Simulation summary

Task: estimate the PBEsol ΔSCF on r²SCAN geometries result for B on Si's site next to Hf on Si's site in beta-Si3N4 [P63/m] (charge -1, atom: B with 4 N at 1.52 to 1.77 Å, part of the defect) (remark: such values missed their lab check, which had only other elements).
Answer: B 1s core-level binding energy shift relative to substitutional B on the Si site in charge state -1 -0.04 eV

Q: What does PBEsol ΔSCF on r²SCAN geometries give for Si on B's site next to a vacancy of N in h-BN [P63/mmc] (at the measured lattice, charge +2, atom: B with 2 N at 1.39 to 1.40 Å, 1.5 Å from the defect) (remark: such values missed their lab check, which had only other elements)?
A: The B 1s binding energy shift with respect to the pristine bulk is 2.47 eV.

Q: What does RPBE ΔSCF on r²SCAN+rVV10 geometries give for a B atom (in B2H5; bonded to 3 H and B, and to 3 Cu of the surface) of the adsorbed product of the step B2H6 → H* + B2H5* (B2H6 dissociates at its B-H bond) on pristine copper (111) substrate (areal coverage of 1.14 per square nanometer) (remark: not checked against measurements; the product may have lower forms)?
A: The EB(B 1s) + Φ(adsorbate-free surface) − EB(B 1s, B bonded to 4 H and B in B2H6 gas) is -2.55 eV.